According to r²SCAN+rVV10, BiSb3Se2Y6 [C2/m] has a per-atom electron population of the occupied Sb(5s) states of 1.5, a band center ε_5s − EF of occupied Sb states of -9.85 eV, a per-atom electron population of the occupied Sb(5p) states of 3.9, a band center ε_5p − EF of occupied Sb states of -2.94 eV, a per-atom electron population of the occupied Se(4p) states of 4.7 and a band center ε_4p − EF of occupied Se states of -4.88 eV. According to r²SCAN+rVV10, Na3Ba2PaTe6 [C2/m] has a per-atom electron population of the occupied Ba(5p) states of 6.0, a Ba 5p-band center vs. VBM (occupied states) of -12.64 eV, a per-atom electron population of the occupied Pa(6d) states of 2.8, a per-atom electron population of the occupied Pa(5f) states of 1.7, a Pa 5f-band center vs. VBM (occupied states) of -0.72 eV and a per-atom electron population of the occupied Te(5s) states of 1.8. At the r²SCAN+rVV10 level, BiS6Sb3 [P21/m] shows a per-atom electron population of the occupied S(3p) states of 4.6 and a S 3p-band center vs. VBM (occupied states) of -2.71 eV. At the r²SCAN+rVV10 level, As2Au4KRb [I-4] shows a per-atom electron population of the occupied As(4s) states of 1.7, an As 4s-band center vs. VBM (occupied states) of -11.59 eV, a per-atom electron population of the occupied As(4p) states of 4.1 and an As 4p-band center vs. VBM (occupied states) of -3.23 eV.